First-principles data

Compound & Symmetry & Method & Largest atom-resolved magnetic moment [μB] & Saturation magnetisation μ_0M_s [T] & Energy of the lowest non-ferromagnetic order relative to the ferromagnetic state [meV per magnetic atom] \\
\hline
FeCuYBaO5 & P4mm & r2SCAN & 3.56 & 0.00 & -153 \\
VS2I2 & P-1 & r2SCAN & 1.11 & 0.00 & -78 \\